First-principles data

Crystal	Space group	System	Method	Remark	Result
Ga2AlNAs2	P3m1	+1.5% (0001) biaxial strain	PET-OMAD-S (machine-learned potential)	-	average volume per atom 19.1 Å³ per atom
intermetallic PtNi3	C2/m	+0.5% uniaxial strain parallel to [001]	PBE	-	average volume per atom 12.2 Å³ per atom
vanadium manganese carbide (VMn7C2)	P4/mmm	-	vdW-DF-C09	doubtful	DOS(EF) 0.850 states/eV per atom; largest single-site spin moment (m_max) 2.456 μB
HfZrSi2O8	P2	-	PBE	-	mean distance between the silicon site and the 6 closest atoms 1.849 Å